Calculated properties

InAlAsSb in P3m1, No. 156, (11-20) facet, 8.6 Å thick film | r2SCAN meta-GGA | surface energy: 0.4 J/m2
BaSrPtSi in R3m, No. 160, (11-20) facet, 8.5 Å thick film | r2SCAN+SOC | work function: 2.5 eV
KLaIn2Cl6 in R3, neutral Cl vacancy (site 2 of 2), 30-atom cell | HSE06 hybrid DFT | mean outward shift of the defect site's first shell of neighbours: -0.400 Å | largest shift of a host atom: 1.091 Å
Ag<sub>4</sub>Al<sub>3</sub> in R3m, No. 160, (11-20) facet, 7.3 Å thick film | HSE06 hybrid DFT | work function: 4.2 eV
CaRuIrSi<sub>2</sub> in I-4m2, No. 119, (100) facet, 4.1 Å thick film | HSE06 hybrid DFT (remark: doubtful: it includes the strain energy of another functional's geometry) | surface energy: 2.1 J/m2
KBaCoH<sub>6</sub> in F-43m, No. 216, neutral potassium vacancy defect (Vac<sub>K</sub>), supercell size: 36 atoms | r2SCAN meta-GGA | mean outward shift of the defect site's first shell of neighbours: 0.054 Å | largest shift of a host atom: 0.073 Å
Si3C2Ge in Pmn21, (100) surface, 4.7 Å film | PET-MAD-S 1.6 (machine-learned potential) | surface energy: 2.0 J/m2
B5As3Sb2 in C2, (100) surface, 11.7 Å film | r2SCAN+D3(BJ) | ionization energy: 5.4 eV
CoNi<sub>5</sub>Cu<sub>4</sub> in P4/mmm, No. 123, (110) facet, 5.2 Å thick film | HSE06 hybrid DFT | computed band gap: 0.0 eV
Sr<sub>2</sub>Rh<sub>3</sub>Sb<sub>4</sub> in Fmmm, No. 69, (001) facet, 13.3 Å thick film | vdW-DF3-opt2 | density of states within about 0.2 eV of the Fermi level: 0.624 states/eV per atom
ScBiSe in P4/nmm, No. 129, (110) facet, 5.4 Å thick film | r2SCAN+SOC (remark: doubtful: it includes the strain energy of another functional's geometry) | surface energy: 0.4 J/m2
W<sub>3</sub>Mo<sub>2</sub> in R-3m, No. 166, (0001) facet, 4.5 Å thick film | GGA-PBEsol | surface energy: 3.8 J/m2
delta-Al<sub>3</sub>Ni<sub>2</sub> | optB88-vdW | density of states within about 0.4 eV of the Fermi level: 0.287 states/eV per atom
HfCu<sub>4</sub>Zn<sub>4</sub> in I4/mmm, No. 139 | HSE12 | density of states within about 0.2 eV of the Fermi level: 0.228 states/eV per atom
MgZn<sub>4</sub>Se<sub>4</sub>Te in Imm2, No. 44, (010) facet, 8.2 Å thick film | r2SCAN meta-GGA | ionization energy: 5.7 eV
Sc4FeGa in C2/c, (010) surface, 11.5 Å film | HSE06 hybrid DFT (remark: doubtful: it includes the strain energy of another functional's geometry) | surface energy: 0.9 J/m2
FePd<sub>2</sub>O<sub>6</sub>, neutral palladium-on-iron antisite defect (Pd<sub>Fe</sub>) in a sheet, 36-atom cell, chemical potentials of the pure elements | TM (remark: doubtful: it includes the strain energy of another functional's geometry) | defect formation energy: 2.0 eV
delafossite CuGaO2 in R-3m, Bi substituting for Ga, 14.3% Bi | HSE06 hybrid DFT | lattice constant a: 3.077 Å | lattice constant c: 17.19 Å | mean distance from the doped site to its 6 nearest neighbours: 2.301 Å | change in volume per atom: 6.989 %
Ti<sub>4</sub>V<sub>3</sub>C<sub>2</sub>N<sub>5</sub> in P-1, No. 2, neutral vanadium vacancy defect (Va<sub>V</sub>) (next to 2 C and 4 N), supercell size: 28 atoms | r2SCAN+D3(BJ) | density of states within about 0.4 eV of the Fermi level: 0.362 states/eV per atom
CaLaN4 in C2, neutral La-on-Ca antisite, 24-atom cell, from the pure elements | HSE06 hybrid DFT (remark: doubtful: it includes the strain energy of another functional's geometry) | defect formation energy: -1.4 eV
RhPt<sub>2</sub>Al<sub>4</sub> in C2/m, No. 12 | r2SCAN+SOC | density of states within about 0.4 eV of the Fermi level: 0.158 states/eV per atom
Pb<sub>3</sub>CdSSe<sub>3</sub>, neutral lead-on-cadmium antisite defect (Pb<sub>Cd</sub>) in a sheet, supercell size: 32 atoms | HISS | computed widest gap near the Fermi level: 2.013 eV | computed gap between filled and empty levels: 2.013 eV
BaCaZn in P4/nmm, No. 129 | r2SCAN meta-GGA | energy of formation: -0.1 eV/atom
W<sub>3</sub>Fe<sub>4</sub>Ga in Pmmm, No. 47 | PET-OMat-S (machine-learned potential) | bulk modulus: 201 GPa